DFT results

[optB88-vdW//rev-vdW-DF2] C2H2(ads) → 2 CH(ads) on Ir(111) with 16.5 preadsorbed Si atoms per nm², surface cell area 1.03 nm² (remark: the same calculation in rev-vdW-DF2 missed its lab check on clean surfaces' barriers; the surface itself rearranges; the layer rearranges into a lower form than its reference; the layer has a lower arrangement that the search missed; the layer is metastable): ETS − E(separately adsorbed products) = 3.73 eV
[B2GP-PLYP-D3(BJ)//ωB97X-D3(BJ)] reaction SbH2(SiH3)(g) + e⁻ → SbH(SiH3)⁻(g) + H(g) (remark: not checked against measurements): minimum energy thermochemically required for the reaction at 0 K = 1.03 eV
[LAK on r2SCAN geometries] Ga2O3 in the amorphous phase, O atom (bonded to 3 Ga; 3.48 Å from the defect) at interstitial H (charge -1; as a hydroxyl; nearest metals Ga at 2.5 Å, Ga at 2.6 Å, Ga at 2.6 Å, Ga at 2.7 Å and Ga at 3.0 Å) (remark: such values missed their lab check; a learned potential made the glass; metals trap two of the electrons, and in HSE06 such forms are almost never as stable as charge +1): NQCC C_Q for ¹⁷O = 5.26 MHz
[ωB97M-V//ωB97X-D3(BJ)] gaseous HfF(NMe2)3, name: tris(dimethylamido)fluorohafnium: N 2p weight in the hole orbital created by vertical ionization = 69 %, H 1s weight in the hole orbital created by vertical ionization = 18 %, Hf 5d weight in the hole orbital created by vertical ionization = 7 %, RMS radius of the orbital vacated by vertical ionization = 1.6 Å
[r2SCAN ΔSCF on HSE06 geometries] a-HfO2-coated a-InGa3Zn2O8, In atom (bonded to 5 O at 2.06 to 2.36 Å; 6.0 Å into the amorphous InGa3Zn2O8 from the interface) in a stack (remark: atoms' shifts narrowly missed their lab check; one small model of the interface): In 3d XPS peak shift towards higher binding energy from the average position inside the amorphous InGa3Zn2O8 = 0.21 eV
[rev-vdW-DF2] hydroxylated α-cristobalite SiO2(101) (single silanols, 4.9 OH/nm²), band of the O-H stretch of OH bonded to Si (one mode per cell) at the reacting site after the step O-HfCl3* + H2O → O-HfCl2(OH)* + HCl (earlier: HfCl4 binds at O-H and loses Cl as HCl), cell area 1.6 nm² (remark: the product may have lower forms): d_avg of the bonds involved in the stretching mode = 0.974 Å
[HSE06] A-lanthanum sesquioxide, defect pair of N substituting for O and N substituting for O (N_{O}–N_{O}), lowest-energy configuration for each charge state (remark: the supercell may bias an open shell's anisotropy; not checked against measurements): slope of defect formation energy vs. (001) biaxial tensile strain, charge state +3, Fermi level at VBM = -11 meV/%, strain sensitivity of the defect formation energy under [100] uniaxial tensile stress, signed minimum over orientations (q = +3, Fermi level at VBM) = -40 meV/%, maximum strain derivative of the defect formation energy over orientations, uniaxial tension along [100], charge state +3, Fermi level at the VBM = 63 meV/%
[r2SCAN+rVV10 on r2SCAN geometries] Na atom inserted into amorphous Zr2Al2O7, charge q = +1, average of all cells (remark: not checked against measurements; a learned potential made the glass): diffusion barrier for 10 Å of travel starting at the global-minimum site = 2.32 eV
[r2SCAN] sulfur at the (11-23)[1-100] symmetric tilt grain boundary in hcp ruthenium, 0.83 nm² per solute atom (remark: not checked against measurements; the host has moments that may be an artifact): surface segregation energy from a substitutional site in bulk Ru, solute left at its as-cleaved site (negative if bound) = -4.70 eV
[ωB97M-V//ωB97X-D3(BJ)] gas-phase dissociation SnMe2(SiH3)⁻ → SnMe(SiH3) + CH3⁻ (remark: not checked against measurements): dissociation energy at 0 K = 3.67 eV
[HISS] V_O defect in the interface region of a-HfO2 on a-InGaZnO4, site in the amorphous InGaZnO4 film, 0.1 Å off interface 2, bonds to 2 hafnium, 1 indium and 1 zinc (remark: one site in one model; shallow levels aren't counted; a nearby site is lower; a lower state of another sort isn't counted; a lower structure may be missing): stable charge state across the a-InGaZnO4 band gap = 2 e
[PBEsol on rescaled r2SCAN geometries] rhodium aluminide [#221], freestanding 1.05-nm-thick (110)-oriented thin film, thickness 5 ML, temperature 300 K, current direction [1-10] (remark: not checked against measurements): ballistic conductance per unit width at E − EF = -0.2 eV = 6.25 G₀/nm, ballistic conductance per unit width at E − EF = -0.1 eV = 5.66 G₀/nm, ballistic conductance per unit width at E − EF = +0.1 eV = 5.35 G₀/nm, ballistic conductance per unit width at E − EF = +0.2 eV = 6.16 G₀/nm
[r2SCAN] amorphous Ga-Zn-O with Ga:Zn = 1:5, Zn atom (bonded to 4 O; 3.94 Å from the defect) at an O vacancy holding one H (charge -1; as H on metal; the missing O was bonded to 2 Ga and 1 Zn; nearest metals Ga at 1.7 Å, Zn at 1.8 Å, Ga at 2.5 Å, Zn at 3.1 Å and Zn at 3.3 Å) (remark: not checked against measurements; a learned potential made the glass; metals trap two of the electrons, and in HSE06 such forms are almost never as stable as charge +1; without the cell's charged background, about 0.2 eV higher per unit of positive charge; with the core hole its sign may differ): initial-state chemical shift of the Zn 1s binding energy from its mean in the defect-free film = -0.50 eV, defect-induced initial-state shift in the Zn 1s binding energy of the same atom = -0.38 eV
[scalar-relativistic PBE0] isolated Sb⁰–Tl⁰ atom pair, zero of energy at infinitely separated atoms, lowest electronic state obtained (remark: not checked against measurements; lacks spin-orbit coupling, which matters here): potential energy of interaction with the atoms 1.2 Å apart = 145.4 eV, potential energy of interaction with the atoms 1.3 Å apart = 93.80 eV, potential energy of interaction with the atoms 1.4 Å apart = 60.89 eV, potential energy of interaction with the atoms 1.5 Å apart = 39.63 eV, potential energy of interaction with the atoms 1.6 Å apart = 25.73 eV, potential energy of interaction with the atoms 1.8 Å apart = 10.47 eV
[HSE06] V_O defect in the interface region of a-Al2O3 on a-InGaZnO4, site in the amorphous InGaZnO4 film, 1.5 Å off interface 1, bonds to 1 gallium and 2 indium (remark: one site in one model; a metastable level; the glass itself may hold the carrier; the carrier is trapped on other atoms nearby; this method missed its lab check; includes rebonding): vertical charge transition level above the VBM of amorphous InGaZnO4 (charge 0 → +1) = 1.66 eV, reorganization energy in the final charge state, q = 0 → +1 = 0.88 eV, 1D configuration coordinate offset ΔQ, charge states +1/0 = 6.5 amu^½ Å
[scalar-relativistic Hartree-Fock] isolated K⁰–Ga⁰ atom pair, collision: head-on, energy: CM frame, electronic state: lowest found (remark: not checked against measurements): minimum approach distance at an energy of 1 eV = 2.444 Å, minimum approach distance at an energy of 3 eV = 2.076 Å, minimum approach distance at an energy of 10 eV = 1.660 Å, minimum approach distance at an energy of 30 eV = 1.324 Å, minimum approach distance at an energy of 100 eV = 0.998 Å, minimum approach distance at an energy of 300 eV = 0.732 Å
[HSE06 on r2SCAN geometries] InGaZnO4 in the amorphous phase, O atom (bonded to 1 In, 1 Ga and 1 Zn; 3.21 Å from the defect) at an O vacancy (charge 0; the missing O was bonded to 3 In; nearest metals In at 1.7 Å, In at 1.8 Å, In at 2.1 Å, Zn at 3.1 Å and In at 3.2 Å) (remark: such values missed their lab check; a learned potential made the glass): NQCC C_Q for ¹⁷O = 4.71 MHz
[optB88-vdW//rev-vdW-DF2] the reaction CH3CH(CH3)O* → CH3C(CH3)O* + H* on Cu(111) (remark: not checked against measurements): surface reaction energy ΔE, each adsorbate in its own cell = 0.60 eV
[HSE06] three-coordinated Si defect (2 × Si, 1 × O neighbors) near the interface of Si(001) with HfSiO4, depth 0.7 Å in the Si, upper (001) face against HfSiO4, interface 1 (remark: one site in one model): spin-only total magnetic moment of the supercell, charge state +1 = 0.00 μB, nearest-neighbour distance of the Si atom (Si–O), q = +1 = 1.603 Å, intrinsic atomic orbital (IAO) partial charge of Si in charge state +1 = 0.82 e
[r2SCAN+rVV10] bare Mo(110) surface, 1-hexyne adsorbed, 1.12 nm² supercell: adsorption-induced change in cell dipole moment, positive with the positive end outward = 0.47 e Å, work function change ΔΦ on adsorption = -0.79 eV, zero-point energy correction to the adsorption energy = -0.02 eV, harmonic adsorption entropy at 250 °C and 1 bar = -211 J/(mol K)
[r2SCAN+rVV10] TiO2 (α-PbO2 prototype, 8 f.u.) with 1 Y-for-Ti and 1 P-for-Ti substitutions, relaxed to zero stress, lowest-energy configuration sampled, SG C2 (remark: not checked against measurements; the α-PbO2-type cell is partly reconstructed; the α-PbO2-type cell's phonons weren't tested): shortest lattice parameter = 4.540 Å, intermediate unit-cell length = 4.881 Å, longest unit-cell edge = 5.860 Å, formula-unit volume = 32.28 Å³, largest displacement magnitude u_max from ideal positions = 0.96 Å
[ωB97M-V//ωB97X-D3(BJ)] the gas-phase dissociative electron attachment e⁻ + MoOBr4 → MoOBr3⁻ + Br (remark: not checked against measurements; unsure, as CCSD(T) disagrees): minimum energy thermochemically required for the reaction at 0 K = -2.34 eV
[PBE0-D3(BJ)//ωB97X-D3(BJ)] reaction ClF3(g) + e⁻ → ClF2⁻(g) + F(g) (remark: not checked against measurements): minimum energy thermochemically required for the reaction at 0 K = -2.60 eV
[rev-vdW-DF2] C2* on Al/Ni-terminated NiAl(110): total net Bader charge summed over the adsorbate atoms = -1.72 e, ΔΦ upon adsorption (1 adsorbate per 0.94 nm²) = 0.15 eV, highest-frequency harmonic mode of the adsorbate = 1664 cm⁻¹